First-principles data

Task: estimate the HSE06 with spin-orbit coupling where it matters, at 300 K result for MgCd7Te8 in F-43m.
Answer: density-of-states mass of the holes in HSE06 0.86 mₑ

Q: What does r2SCAN meta-GGA give for intermetallic Co2FeTl in Cmcm, No. 63?
A: The volume is 14.4 Å³/atom.

Q: What does r2SCAN meta-GGA give for Ca4HfO4 in P4/nmm?
A: The energy of formation is -2.79 eV/atom.

Task: estimate the r²SCAN+rVV10 result for a (10-1) slab of CdHAsTeO6 in P21, No. 4 (remark: perhaps lowered by a distortion).
Answer: surface energy 0.53 J/m2